{"formula": "rhombohedral BiSbTe3", "sg": "R3m", "case": "neutral Va_{Bi}, periodic cell with 35 atoms", "xc": "DFT (LDA)", "remark": "doubtful", "net spin moment of the cell [μB]": 0.000, "largest spin moment on one atom [μB]": 0.000}
{"formula": "monoclinic Mg2CdO3", "sg": "C2/m", "case": "P_{O} (next to 2 Cd and 4 Mg), 5.56% P doping", "xc": "vdW-DF", "net spin moment of the cell [μB]": 1, "largest spin moment on one atom [μB]": 0.453}
{"formula": "Li2HfF6", "sg": "P-31m", "case": "neutral Li vacancy, 27-atom cell", "xc": "DFT (LDA)", "net spin moment of the cell [μB]": 1, "largest spin moment on one atom [μB]": 0.090}
{"formula": "Si2GeO6", "sg": "C2", "case": "neutral Ge vacancy, 36-atom cell", "xc": "DFT-PBEsol", "net spin moment of the cell [μB]": 4}
{"formula": "trigonal WSeS", "sg": "P3m1", "case": "Bi_{Se} (site 3 of 3), 16.7% Bi doping", "xc": "PBE+D3(BJ)", "remark": "doubtful", "net spin moment of the cell [μB]": 0.225, "largest spin moment on one atom [μB]": 0.085}
{"formula": "tetragonal WMoO6", "sg": "P4mm", "case": "vanadium replacing Mo, site fraction 1/4", "xc": "DFT-r2SCAN", "remark": "doubtful", "net spin moment of the cell [μB]": 0.047, "largest spin moment on one atom [μB]": 0.004}
{"formula": "rhombohedral InGaO3", "sg": "R32", "case": "N_{O} (next to 2 Ga and 2 In), 16.7% N doping", "xc": "DFT-PBE", "net spin moment of the cell [μB]": 1, "largest spin moment on one atom [μB]": 0.585}
{"formula": "InN", "case": "C_{N}, 25% C doping", "xc": "r2SCAN+rVV10", "remark": "doubtful", "net spin moment of the cell [μB]": 0.322, "largest spin moment on one atom [μB]": 0.159}
{"formula": "W2MoS5Se", "case": "Bi substituting for S (site 4 of 5) in a sheet, 1 in 15", "xc": "WC", "net spin moment of the cell [μB]": 0.967, "largest spin moment on one atom [μB]": 0.218}
{"formula": "Sc2Ge2S5", "case": "As_{S} (next to 3 Sc) in a sheet, site fraction 1/20", "xc": "DFT-PBEsol", "remark": "doubtful: the moment doesn't fit the electron count, so bands are partly filled on this k-mesh", "net spin moment of the cell [μB]": 0.778, "largest spin moment on one atom [μB]": 0.199}
{"formula": "cubic Mg3ZnO4", "sg": "Pm-3m", "case": "neutral Va_{Mg}, periodic cell with 32 atoms", "xc": "DFT-r2SCAN", "remark": "doubtful: the moment doesn't fit the electron count, so bands are partly filled on this k-mesh", "net spin moment of the cell [μB]": 1.338, "largest spin moment on one atom [μB]": 0.096}
{"formula": "trigonal WMoSeTe3", "sg": "P3m1", "case": "neutral Va_{Mo}, periodic cell with 24 atoms", "xc": "DFT (LDA)", "remark": "doubtful: the moment doesn't fit the electron count, so bands are partly filled on this k-mesh", "net spin moment of the cell [μB]": 1.107, "largest spin moment on one atom [μB]": 0.198}
{"formula": "monoclinic In2Ga3P2As3", "sg": "Cm", "case": "neutral Va_{Ga} (next to 2 As and 2 P), periodic cell with 30 atoms", "xc": "DFT-PBEsol", "remark": "doubtful", "net spin moment of the cell [μB]": 0.222, "largest spin moment on one atom [μB]": 0.025}
{"formula": "rhombohedral NaLiSbNbO6", "sg": "R3", "case": "Ti_{Sb}, site fraction 1/4", "xc": "PBE0", "remark": "doubtful", "net spin moment of the cell [μB]": 0.250, "largest spin moment on one atom [μB]": 0.032}
{"formula": "tetragonal Mg3As2", "sg": "P42/nmc", "case": "neutral Va_{As} (site 2 of 3), periodic cell with 40 atoms", "xc": "rSCAN", "remark": "doubtful: the moment doesn't fit the electron count, so bands are partly filled on this k-mesh", "net spin moment of the cell [μB]": 0.556, "largest spin moment on one atom [μB]": 0.021}
{"formula": "ceria (CeO2)", "case": "neutral Cu_{i}, periodic cell with 24 atoms", "xc": "DFT-r2SCAN", "net spin moment of the cell [μB]": 1, "largest spin moment on one atom [μB]": 0.153}
{"formula": "tetragonal Mg3SSe2", "sg": "I-4m2", "case": "Sb_{Se}, 10% Sb doping", "xc": "DFT-r2SCAN", "net spin moment of the cell [μB]": 0.998, "largest spin moment on one atom [μB]": 0.292}
{"formula": "cubic NiCu2", "sg": "Fm-3m", "case": "Mn_{Ni}, site fraction 1/8", "xc": "vdW-DF-cx", "remark": "doubtful: the moment doesn't fit the electron count, so bands are partly filled on this k-mesh", "net spin moment of the cell [μB]": 3.82, "largest spin moment on one atom [μB]": 3.679}
{"formula": "monoclinic Ti2N2O", "sg": "Cc", "case": "C_{N} (site 1 of 2), 8.33% C doping", "xc": "DFT-r2SCAN", "net spin moment of the cell [μB]": 1, "largest spin moment on one atom [μB]": 0.317}
{"formula": "cubic Sc2MgO4", "sg": "Fd-3m", "case": "neutral Va_{Sc}, periodic cell with 28 atoms", "xc": "AM05", "net spin moment of the cell [μB]": 3, "largest spin moment on one atom [μB]": 0.453}
{"formula": "GaTe", "case": "neutral Va_{Ga} in a sheet, 36-atom simulation cell, biaxially strained in-plane by +2.4%", "xc": "DFT-PBE", "net spin moment of the cell [μB]": 1, "largest spin moment on one atom [μB]": 0.120}
{"formula": "monoclinic LuScSi2O7", "sg": "C2", "case": "Sb_{Si}, site fraction 1/8", "xc": "DFT-r2SCAN", "net spin moment of the cell [μB]": 1, "largest spin moment on one atom [μB]": 0.231}
{"formula": "rhombohedral ScBi2AlO6", "sg": "R3", "case": "Sn_{Bi} (site 1 of 2), site fraction 1/6", "xc": "DFT-PBE", "remark": "doubtful", "net spin moment of the cell [μB]": 0.126, "largest spin moment on one atom [μB]": 0.045}
{"formula": "Ta2O5", "sg": "Cmmm", "case": "N substituting for O (site 3 of 3), under +0.8% of biaxial strain in the (001) plane, 20% N", "xc": "B3LYP+D3(BJ)-ATM", "remark": "doubtful", "net spin moment of the cell [μB]": 0.500, "largest spin moment on one atom [μB]": 0.314}